Relaxed structures from a DFT study of these cases:
- an O vacancy with added S near the interface of amorphous HfO2 on amorphous InGa3Zn2O8
- an O vacancy near the interface of amorphous HfO2 on amorphous InGa3Zn2O8

They can include metastable forms and reference structures, such as a clean host or a free molecule. Learned potentials proposed many of the starting structures, and made any amorphous part.

A periodic cell (Ga30Hf40In10O159SZn20, charge +5, net moment 1 μB), relaxed in r2SCAN:
260
Lattice="11 0 0 0 11 0 0 0 25.96" pbc="T T T"
O 6.402 8.368 0.009
Ga 0.928 4.891 0.25
O 0.627 1.359 0.454
Ga 1.883 9.336 0.593
O 4.595 5.724 0.733
O 4.433 10.942 0.654
O 0.713 7.942 0.791
O 3.532 8.448 0.926
Zn 4.86 1.855 0.976
O 10.317 5.83 0.99
In 9.713 2.435 1.073
O 7.751 9.938 1.388
O 1.883 5.558 1.741
O 7.293 5.87 1.71
Zn 7.327 0.83 1.801
Zn 7.193 7.951 1.805
In 9.834 9.851 1.923
Zn 5.811 4.566 2.049
O 1.034 10.331 1.953
O 3.218 1.966 2.102
Ga 4.615 9.758 2.111
Ga 1.435 1.306 2.168
O 6.263 2.608 2.167
Ga 0.51 6.817 2.344
In 3.506 6.802 2.431
O 9.209 7.823 2.378
O 9.394 0.881 2.503
O 0.808 3.12 2.527
Zn 2.733 3.827 2.468
O 8.919 3.663 2.575
Ga 8.969 5.526 2.579
O 5.363 8.075 2.814
O 5.842 0.043 3.045
O 4.262 4.791 3.293
O 1.69 7.891 3.273
O 3.403 10.17 3.449
O 10.622 5.776 3.613
Zn 4.128 1.021 3.654
Zn 7.559 2.849 3.673
Ga 1.569 9.727 3.744
Ga 0.355 4.13 4.024
O 1.203 0.755 4.053
O 10.295 9.699 4.182
O 8.175 6.056 4.294
In 10.101 0.874 4.535
In 9.083 7.938 4.526
Ga 6.761 10.619 4.561
O 3.666 6.943 4.655
Ga 5.524 7.818 4.675
O 7.13 8.852 4.798
O 8.011 1.008 4.948
O 1.915 4.626 4.961
O 3.704 2.072 5.144
O 10.334 2.988 5.078
Ga 3.745 5.084 5.067
O 6.69 3.541 5.211
Ga 7.315 5.19 5.626
O 1.717 9.446 5.638
O 5.848 6.302 5.712
Ga 2.766 7.997 5.873
In 1.972 1.301 5.969
O 5.881 0.21 6.079
Zn 5.078 2.861 6.151
O 4.559 8.672 6.285
O 9.739 7.913 6.518
Zn 10.949 9.433 6.452
O 10.877 0.465 6.612
Ga 7.462 1.192 6.756
Ga 10.451 3.295 6.886
O 3.953 4.466 6.863
Zn 1.696 5.031 6.911
Ga 4.682 10.313 7.131
O 1.25 2.834 7.235
O 2.075 6.998 7.238
O 10.782 5.05 7.282
O 8.097 5.223 7.33
Zn 5.579 7.227 7.36
O 3.086 0.216 7.454
Ga 9.569 6.401 7.538
O 6.26 2.32 7.622
O 9.083 2.306 7.691
O 8.33 10.769 7.688
Ga 9.937 0.568 8.301
O 7.059 7.661 8.507
Ga 7.483 9.413 8.604
In 7.616 3.628 8.707
O 0.227 9.904 8.651
O 5.737 10.235 8.709
Ga 4.19 4.622 8.774
O 4.457 6.602 8.784
Ga 2.054 10.434 8.798
Zn 1.787 2.498 9.017
Ga 2.664 7.203 8.99
O 3.285 9.094 9.149
Zn 5.412 1.436 9.182
O 3.753 2.84 9.337
O 9.854 6.992 9.307
O 2.445 5.302 9.47
O 5.931 4.582 9.631
Ga 10.635 8.644 9.92
O 1.905 0.788 10.04
O 7.082 1.968 10.094
O 0.409 3.347 10.128
O 8.74 9.425 10.083
O 9.79 0.98 10.209
In 6.092 6.614 10.213
O 1.309 7.681 10.239
Ga 4.604 9.776 10.348
O 8.515 4.281 10.603
Ga 9.223 5.985 10.708
O 4.816 0.513 10.829
Ga 1.268 4.813 10.771
Ga 8.089 0.741 11.014
O 5.939 8.66 11.114
Zn 0.511 0.485 11.331
In 3.538 2.044 11.306
In 9.893 2.935 11.525
O 7.896 6.958 11.534
Ga 7.767 8.809 11.55
Zn 6.682 3.332 11.616
O 10.763 5.55 11.66
O 4.576 6.418 11.698
O 0.343 9.527 11.746
Ga 1.873 8.338 11.89
O 3.498 9.258 11.931
O 2.223 4.027 12.25
O 4.861 3.352 12.352
Ga 3.885 4.929 12.43
O 7.663 10.475 12.352
O 8.074 2.017 12.49
Zn 4.957 8.026 12.743
O 10.991 1.681 12.77
O 2.52 1.242 12.878
O 1.885 6.744 12.892
Zn 3.156 10.536 13.396
O 6.824 4.505 13.514
Hf 0.077 6.051 13.63
Zn 10.781 9.693 13.613
O 10.136 7.793 13.671
Hf 1.45 2.626 13.899
Hf 7.557 0.721 14.107
O 10.897 4.05 14.072
O 4.026 5.387 14.237
O 2.29 8.871 14.194
S 7.369 5.724 14.26
O 8.847 5.342 14.602
Hf 2.977 7.06 14.737
O 4.892 8 14.663
O 9.046 10.398 14.7
O 5.859 1.935 14.791
Hf 5.078 3.811 15.044
O 3.285 0.269 15.234
O 8.778 1.917 15.199
Zn 9.277 8.306 15.247
O 3.046 3.165 15.288
O 1.221 6.105 15.307
O 0.541 10.38 15.264
O 6.323 10.479 15.279
O 6.56 5.478 15.565
O 0.602 2.089 15.706
Hf 9.628 3.664 15.802
Hf 10.145 0.581 16.043
Hf 4.983 0.709 16.233
Hf 2.274 9.827 16.151
O 7.798 7.863 16.3
Hf 5.974 8.679 16.312
O 2.588 7.74 16.689
O 10.357 7.713 16.853
O 5.34 3.798 16.981
O 0.145 4.274 16.984
Hf 2.003 3.082 17.15
O 4.361 9.746 17.09
O 8.477 4.412 17.227
Hf 0.801 6.45 17.302
O 5.36 7.158 17.562
O 9.738 10.361 17.584
O 9.749 1.973 17.691
O 6.11 1.122 17.788
O 3.567 1.837 17.802
Hf 6.867 5.597 17.787
O 1.829 10.441 17.921
O 2.281 4.862 18.084
Hf 8.797 8.529 18.097
O 6.972 9.525 18.15
Hf 3.679 7.979 18.547
O 1.103 1.994 18.648
O 8.102 6.772 18.843
Hf 5.325 2.821 18.861
Hf 10.276 3.671 18.919
O 10.821 5.736 18.975
O 1.66 7.53 19.029
Hf 10.213 0.539 19.187
O 6.062 4.731 19.338
Hf 2.703 0.608 19.368
Hf 6.586 0.058 19.511
O 10.097 8.34 19.643
O 3.84 6.427 19.765
O 7.028 2.134 19.875
O 3.599 9.476 19.921
O 4.698 0.986 20.025
O 8.825 4.456 20.014
Hf 1.812 5.608 20.061
O 8.56 10.753 20.12
O 0.791 10.822 20.24
O 9.903 2.112 20.446
O 0.737 3.924 20.437
O 4.213 3.45 20.462
Hf 9.476 6.381 20.503
Hf 0.819 8.79 20.66
O 2.393 1.649 21.17
O 6.299 9.847 21.152
Hf 4.782 5.298 21.261
Hf 7.765 3.285 21.363
O 0.432 6.76 21.352
O 8.191 7.666 21.41
Hf 0.573 2.252 21.644
O 2.706 5.575 21.841
O 6.688 4.899 21.94
Hf 4.447 9.06 21.889
Hf 8.243 9.613 21.946
O 5.38 7.195 22.032
O 2.362 8.444 22.036
O 10.397 9.455 22.043
Hf 4.265 2.037 22.074
O 9.136 5.468 22.354
O 6.298 2.163 22.504
O 4.219 10.974 22.523
O 4.321 3.992 22.942
O 8.797 2.767 23.014
Hf 7.305 6.642 22.97
O 0.556 3.464 23.206
Hf 1.727 6.79 23.159
O 0.516 0.936 23.304
O 7.386 8.655 23.582
O 8.801 10.762 23.573
Hf 10.794 10.162 23.892
Hf 9.714 4.385 23.97
O 0.445 8.218 24.032
O 4.333 8.915 24.016
O 3.247 1.739 24.073
Hf 7.167 2.15 24.425
O 3.202 6.362 24.436
O 0.397 5.791 24.532
O 5.904 5.947 24.486
O 6.137 0.274 24.628
O 8.66 6.386 24.645
Hf 3.993 10.86 24.579
Hf 1.346 2.204 24.751
Hf 4.219 4.475 24.855
O 1.962 10.323 25.009
O 8.132 3.83 25.177
Hf 7.582 9.977 25.23
O 5.503 2.983 25.409
Hf 4.742 7.461 25.38
Hf 10.272 7.352 25.451
O 10.761 3.515 25.596
O 2.41 3.837 25.581
O 9.698 9.387 25.591
Zn 7.313 5.444 25.822
O 8.226 1.185 25.92

A periodic cell (Ga30Hf40In10O159SZn20, charge +6), relaxed in HSE06:
260
Lattice="11 0 0 0 11 0 0 0 25.96" pbc="T T T"
O 8.166 1.112 0.005
O 6.352 8.407 0.011
Ga 0.921 4.944 0.251
O 0.601 1.363 0.472
Ga 1.888 9.318 0.589
O 0.768 7.896 0.712
O 4.471 10.94 0.654
O 4.58 5.716 0.758
O 3.54 8.451 0.939
Zn 4.886 1.853 0.964
In 9.661 2.426 1.02
O 10.29 5.847 0.964
O 7.822 9.801 1.44
O 7.343 5.912 1.719
Zn 7.357 0.75 1.819
O 1.843 5.584 1.757
Zn 7.134 7.917 1.775
In 9.886 9.861 1.952
O 1.054 10.319 1.965
O 3.226 1.96 2.076
Zn 5.787 4.606 2.072
Ga 4.636 9.755 2.093
Ga 1.439 1.32 2.17
O 6.221 2.653 2.187
Zn 2.743 3.844 2.345
In 3.443 6.815 2.44
Ga 0.406 6.903 2.353
O 9.403 0.873 2.489
O 8.902 3.627 2.547
O 9.549 7.835 2.47
O 0.855 3.107 2.56
Ga 9.01 5.472 2.59
O 5.341 8.068 2.819
O 5.897 0.049 3.032
O 1.686 7.92 3.247
O 4.217 4.806 3.3
O 3.471 10.199 3.452
Zn 4.163 1.072 3.624
O 10.646 5.71 3.599
Zn 7.527 2.847 3.657
Ga 1.673 9.75 3.73
Ga 0.419 4.122 4.033
O 1.227 0.741 4.062
O 8.207 6.066 4.285
O 10.198 9.768 4.305
In 10.116 0.909 4.516
In 9.069 7.954 4.537
Ga 6.796 10.631 4.56
O 3.664 6.943 4.674
Ga 5.519 7.826 4.668
O 7.127 8.859 4.774
O 8.027 1.035 4.942
O 10.392 2.976 5.085
O 1.906 4.623 5.057
Ga 3.708 5.079 5.066
O 3.74 2.056 5.17
O 6.716 3.567 5.218
Ga 7.337 5.212 5.622
O 1.739 9.44 5.607
O 5.895 6.342 5.71
Ga 2.782 8.006 5.883
In 1.996 1.324 5.97
O 5.923 0.22 6.077
Zn 5.112 2.887 6.158
O 4.572 8.683 6.286
Zn 10.929 9.469 6.319
O 9.761 7.892 6.509
O 10.908 0.494 6.615
Ga 7.499 1.219 6.744
Ga 10.492 3.268 6.885
O 4.011 4.491 6.866
Zn 1.697 5.063 6.976
Ga 4.715 10.329 7.109
O 1.268 2.8 7.292
O 10.793 5.011 7.344
O 8.126 5.225 7.33
O 2.095 7.025 7.254
O 3.11 0.198 7.425
Zn 5.58 7.233 7.355
Ga 9.604 6.386 7.517
O 6.31 2.335 7.633
O 9.097 2.31 7.675
O 8.353 10.772 7.658
Ga 9.967 0.547 8.264
O 7.061 7.681 8.502
Ga 7.513 9.419 8.563
O 0.285 9.911 8.626
In 7.686 3.639 8.722
O 5.773 10.241 8.687
Ga 4.237 4.643 8.771
O 4.476 6.611 8.797
Ga 2.093 10.447 8.781
Ga 2.692 7.221 8.989
Zn 1.797 2.527 9.081
Zn 5.498 1.445 9.18
O 3.315 9.11 9.171
O 9.893 6.985 9.28
O 3.786 2.891 9.375
O 2.444 5.314 9.439
O 6.009 4.632 9.594
Ga 10.669 8.642 9.838
O 1.976 0.792 10.027
O 8.811 9.383 10.011
O 9.857 0.938 10.122
O 7.142 2.027 10.118
In 6.133 6.648 10.193
O 1.331 7.721 10.218
O 0.45 3.326 10.302
Ga 4.635 9.802 10.342
O 8.595 4.309 10.655
Ga 9.269 6.021 10.704
O 4.878 0.534 10.793
Ga 1.326 4.835 10.788
Ga 8.236 0.869 11.005
O 5.981 8.697 11.094
Zn 0.507 0.526 11.238
In 3.639 2.059 11.308
O 7.95 7.024 11.503
Ga 7.809 8.872 11.477
Zn 6.775 3.406 11.615
O 10.835 5.653 11.636
O 4.637 6.413 11.666
In 10.007 3.129 11.837
Ga 1.906 8.4 11.843
O 0.417 9.581 11.769
O 3.532 9.299 11.945
O 4.947 3.378 12.335
O 2.294 4.094 12.274
O 7.776 10.541 12.268
O 8.215 2.08 12.498
Ga 3.973 4.946 12.457
Zn 4.974 8.033 12.693
O 0.09 1.604 12.786
O 2.667 1.296 12.903
O 1.947 6.852 12.906
O 6.928 4.511 13.513
Zn 3.172 10.562 13.47
Hf 0.149 6.131 13.617
O 10.254 7.868 13.677
Zn 10.925 9.796 13.658
O 10.859 4.035 13.844
Hf 1.528 2.635 13.861
Hf 7.648 0.722 14.077
O 4.115 5.401 14.251
S 7.437 5.733 14.264
O 2.402 8.932 14.314
O 8.918 5.389 14.602
O 4.965 7.948 14.588
O 9.166 10.454 14.662
O 5.935 1.911 14.764
Hf 3.039 7.081 14.756
Hf 5.152 3.791 15.045
O 8.817 1.937 15.204
O 3.09 3.222 15.228
O 6.433 10.427 15.188
O 3.281 0.346 15.327
O 1.268 6.077 15.288
Zn 9.425 8.407 15.27
O 0.625 10.417 15.416
O 6.648 5.464 15.554
O 0.584 2.202 15.658
Hf 9.674 3.694 15.741
Hf 10.182 0.621 16.088
Hf 5.084 0.6 16.163
O 7.904 7.892 16.222
Hf 6.045 8.575 16.234
Hf 2.371 9.827 16.275
O 2.639 7.714 16.699
O 0.142 4.339 16.943
O 10.416 7.75 16.872
O 4.458 9.678 16.898
O 5.438 3.759 16.975
Hf 2.046 3.231 17.062
O 8.521 4.336 17.207
Hf 0.843 6.481 17.314
O 5.409 7.023 17.471
O 9.694 10.341 17.562
O 9.743 1.926 17.731
O 5.995 0.967 17.842
O 3.528 1.99 17.798
Hf 6.898 5.448 17.806
O 2.295 4.96 18.044
Hf 8.765 8.487 18.084
O 6.902 9.379 18.099
O 2.212 10.277 18.181
O 1.111 2.215 18.558
Hf 3.838 7.816 18.567
O 8.108 6.71 18.804
Hf 5.31 2.706 18.881
Hf 10.3 3.665 18.894
O 10.848 5.737 18.975
O 1.745 7.536 19.067
Hf 9.875 0.483 19.253
Hf 2.501 0.907 19.309
O 6.162 4.547 19.37
Hf 6.231 10.723 19.545
O 10.082 8.299 19.625
O 3.885 6.262 19.761
O 4.54 9.178 19.809
O 6.907 1.914 19.941
O 4.481 0.924 20.02
O 8.838 4.425 20.022
O 8.344 10.523 20.045
Hf 1.803 5.614 20.081
O 0.611 10.888 20.072
O 9.802 2.11 20.457
O 4.211 3.392 20.485
O 0.688 3.933 20.468
Hf 9.47 6.359 20.502
Hf 0.755 8.828 20.602
O 2.252 1.686 21.234
Hf 7.692 3.199 21.284
Hf 4.775 5.221 21.328
O 0.44 6.802 21.344
O 8.158 7.644 21.393
O 6.329 9.956 21.466
Hf 0.44 2.283 21.703
O 2.425 8.492 21.842
O 2.695 5.592 21.856
Hf 4.526 8.999 21.929
O 6.698 4.848 21.961
O 10.412 9.535 22.02
Hf 8.246 9.579 22.003
Hf 4.191 1.98 22.091
O 5.398 7.127 22.096
O 9.163 5.51 22.369
O 6.227 2.156 22.536
O 4.119 10.939 22.533
O 8.758 2.788 22.965
O 4.263 3.961 22.958
Hf 7.335 6.588 22.977
Hf 1.75 6.846 23.134
O 0.53 3.487 23.247
O 0.476 0.976 23.36
O 8.804 10.765 23.606
O 7.518 8.574 23.658
Hf 10.8 10.182 23.91
Hf 9.705 4.375 23.971
O 0.45 8.244 23.969
O 4.312 8.884 24.042
O 3.235 1.728 24.113
Hf 7.141 2.102 24.396
O 3.212 6.353 24.423
O 0.431 5.815 24.505
O 5.925 5.91 24.534
O 6.145 0.225 24.605
Hf 3.988 10.837 24.581
O 8.685 6.293 24.668
Hf 1.344 2.23 24.787
Hf 4.218 4.461 24.861
O 1.958 10.319 25.022
O 8.175 3.725 25.224
Hf 7.603 9.951 25.257
O 5.513 2.969 25.388
Hf 10.292 7.348 25.41
Hf 4.736 7.428 25.396
O 10.774 3.542 25.621
O 2.418 3.849 25.631
O 9.733 9.381 25.599
Zn 7.354 5.359 25.842

A periodic cell (Ga30Hf40In10O159SZn20, charge +5, net moment 1 μB), relaxed in HSE06:
260
Lattice="11 0 0 0 11 0 0 0 25.96" pbc="T T T"
O 6.404 8.36 0.001
Ga 0.917 4.909 0.212
O 0.64 1.398 0.492
Ga 1.876 9.36 0.596
O 4.461 10.951 0.653
O 4.581 5.744 0.751
O 0.678 7.992 0.789
O 3.525 8.469 0.931
Zn 4.87 1.868 0.968
O 10.311 5.86 0.971
In 9.715 2.435 1.064
O 7.773 9.939 1.356
O 1.879 5.588 1.692
O 7.304 5.873 1.717
Zn 7.337 0.824 1.778
Zn 7.197 7.959 1.795
In 9.836 9.852 1.923
Zn 5.789 4.593 2.048
O 1.033 10.346 1.974
O 3.23 1.969 2.099
Ga 4.621 9.778 2.111
Ga 1.445 1.323 2.198
O 6.261 2.636 2.173
Ga 0.515 6.831 2.314
Zn 2.738 3.848 2.352
In 3.503 6.82 2.436
O 9.209 7.845 2.405
O 9.413 0.88 2.505
O 0.858 3.137 2.578
O 8.95 3.667 2.568
Ga 8.989 5.532 2.574
O 5.349 8.091 2.83
O 5.858 0.063 3.045
O 1.719 7.894 3.235
O 4.205 4.803 3.304
O 3.42 10.201 3.448
O 10.652 5.777 3.585
Zn 4.133 1.057 3.66
Zn 7.564 2.88 3.659
Ga 1.607 9.728 3.736
Ga 0.378 4.149 4.049
O 1.217 0.758 4.086
O 10.267 9.711 4.206
O 8.227 6.057 4.308
In 10.112 0.874 4.532
In 9.068 7.957 4.535
Ga 6.772 10.649 4.56
O 3.674 6.936 4.694
Ga 5.53 7.841 4.685
O 7.13 8.884 4.789
O 8.023 1.031 4.947
O 10.39 2.981 5.103
O 1.861 4.652 5.096
Ga 3.667 5.071 5.073
O 3.712 2.091 5.176
O 6.718 3.583 5.211
Ga 7.34 5.226 5.64
O 1.715 9.41 5.608
O 5.916 6.372 5.735
Ga 2.788 8.004 5.902
In 1.977 1.337 5.989
O 5.886 0.241 6.072
Zn 5.108 2.903 6.151
O 4.566 8.698 6.297
Zn 10.957 9.424 6.428
O 9.76 7.885 6.514
O 10.875 0.457 6.608
Ga 7.471 1.227 6.745
Ga 10.496 3.283 6.904
O 4.001 4.5 6.878
Zn 1.693 5.092 7.042
Ga 4.697 10.343 7.133
O 1.25 2.775 7.342
O 8.123 5.254 7.349
O 2.102 7.054 7.297
O 3.071 0.186 7.427
O 10.783 5.024 7.383
Zn 5.541 7.236 7.38
O 6.291 2.358 7.626
Ga 9.602 6.413 7.579
O 8.321 10.775 7.636
O 9.09 2.314 7.659
Ga 9.928 0.546 8.26
O 7.016 7.718 8.517
Ga 7.46 9.463 8.59
O 0.273 9.873 8.624
In 7.698 3.649 8.697
O 5.736 10.307 8.71
Ga 4.217 4.626 8.796
O 4.46 6.595 8.839
Ga 2.075 10.425 8.803
Zn 1.796 2.487 9.139
Ga 2.682 7.228 9.053
Zn 5.457 1.448 9.194
O 3.329 9.121 9.197
O 9.885 7.023 9.344
O 3.796 2.874 9.435
O 2.415 5.286 9.414
O 6.005 4.619 9.62
Ga 10.682 8.671 9.942
O 7.16 1.988 10.047
O 8.741 9.439 10.015
O 1.971 0.748 10.063
O 9.842 0.929 10.107
In 6.132 6.665 10.203
O 1.363 7.73 10.292
O 0.452 3.281 10.359
Ga 4.551 9.841 10.44
O 8.586 4.326 10.621
Ga 1.356 4.787 10.818
Ga 9.296 6.032 10.784
O 4.866 0.569 10.859
Ga 8.233 0.875 11.022
O 5.925 8.733 11.123
Zn 0.471 0.494 11.23
In 3.654 2.1 11.435
Zn 6.749 3.388 11.433
O 7.926 7.066 11.489
Ga 7.752 8.921 11.475
O 10.874 5.598 11.658
O 4.717 6.419 11.735
O 0.256 9.52 11.708
In 9.98 3.162 11.902
Ga 1.812 8.348 12.012
O 3.455 9.29 12.038
O 2.436 3.97 12.194
O 7.742 10.578 12.293
O 5.096 3.419 12.419
O 8.121 2.136 12.485
Ga 4.019 4.947 12.485
Zn 4.97 8.078 12.744
O 0.022 1.524 12.778
O 2.047 6.689 12.88
O 2.707 1.23 13.012
O 8.75 5.082 13.459
O 10.245 7.776 13.532
Zn 10.411 9.762 13.541
S 7.306 5.486 13.635
Zn 3.056 10.454 13.634
Hf 0.219 5.988 13.691
O 10.938 3.924 13.792
Hf 1.438 2.478 13.923
Hf 7.442 0.831 14.122
O 4.213 5.334 14.287
O 2.114 8.733 14.268
O 4.987 7.986 14.66
O 8.869 10.598 14.712
O 6.881 4.63 14.822
Hf 3.129 7.032 14.763
O 5.681 1.848 14.889
O 0.324 10.5 15.087
O 8.664 2.111 15.187
Hf 4.939 3.675 15.21
O 1.591 5.76 15.219
Zn 9.452 7.719 15.219
O 6.218 10.445 15.214
O 2.989 3.065 15.341
O 10.132 5.87 15.533
O 3.081 10.846 15.527
O 0.638 1.982 15.704
Hf 9.409 3.973 15.743
Hf 9.999 0.735 16.026
Hf 1.593 9.484 16.201
Hf 4.804 0.483 16.326
O 7.949 7.765 16.283
Hf 6.152 8.684 16.318
O 2.613 7.626 16.657
O 10.859 8.058 16.745
O 0.03 4.046 16.986
Hf 0.723 6.176 17.05
Hf 1.916 2.945 17.149
O 5.383 4 17.074
O 8.285 4.485 17.199
O 4.737 9.68 17.386
O 5.421 7.126 17.468
O 9.978 10.389 17.552
O 6.077 1.141 17.746
O 3.567 1.804 17.787
O 9.634 1.929 17.799
O 2.176 4.81 17.977
Hf 6.789 5.651 17.956
Hf 9.005 8.542 17.979
O 7.283 9.591 18.029
O 2.184 10.067 17.976
Hf 3.638 8.098 18.479
O 1.097 1.764 18.591
O 8.152 6.848 18.824
Hf 5.324 2.794 18.863
Hf 10.231 3.635 18.941
O 10.779 5.731 18.854
O 1.676 7.544 19.056
Hf 10.233 0.524 19.217
Hf 6.626 0.054 19.429
Hf 2.745 0.486 19.37
O 6.078 4.726 19.484
O 10.119 8.354 19.629
O 3.854 6.424 19.651
O 7.015 2.127 19.876
Hf 1.831 5.649 19.94
O 4.714 0.959 19.996
O 8.79 4.469 19.983
O 3.58 9.455 20.03
O 8.562 10.791 20.135
O 0.852 10.744 20.175
O 0.767 3.907 20.33
O 4.205 3.424 20.445
O 9.962 2.117 20.482
Hf 9.486 6.401 20.461
Hf 0.887 8.751 20.624
O 6.309 9.82 21.056
O 2.407 1.603 21.155
Hf 4.748 5.31 21.223
O 0.429 6.733 21.306
Hf 7.719 3.325 21.375
O 8.213 7.654 21.416
Hf 0.627 2.302 21.636
O 2.697 5.586 21.751
Hf 4.479 9.064 21.893
Hf 8.25 9.609 21.9
O 6.639 4.903 21.998
O 5.371 7.186 22.005
O 10.401 9.466 22.006
Hf 4.262 2.03 22.06
O 2.37 8.422 22.07
O 9.109 5.437 22.313
O 6.286 2.189 22.509
O 4.269 10.98 22.538
O 4.27 3.986 22.92
Hf 7.286 6.647 22.949
O 8.764 2.787 23.01
Hf 1.726 6.77 23.111
O 0.568 3.49 23.203
O 0.506 0.96 23.301
O 7.335 8.676 23.538
O 8.795 10.743 23.545
Hf 10.787 10.162 23.838
Hf 9.7 4.397 23.949
O 0.452 8.216 24.003
O 4.331 8.926 24.032
O 3.235 1.736 24.067
Hf 7.161 2.176 24.425
O 3.204 6.358 24.408
O 0.39 5.8 24.516
O 5.887 5.958 24.498
O 6.153 0.296 24.64
O 8.663 6.408 24.609
Hf 4.002 10.868 24.58
Hf 1.343 2.201 24.758
Hf 4.212 4.487 24.817
O 1.971 10.354 25.026
O 8.126 3.86 25.163
Hf 7.583 9.966 25.192
O 5.494 3.006 25.404
Hf 10.279 7.37 25.416
Hf 4.728 7.469 25.383
O 9.691 9.389 25.55
O 10.753 3.522 25.587
O 2.41 3.84 25.584
Zn 7.325 5.478 25.814
O 8.234 1.226 25.924
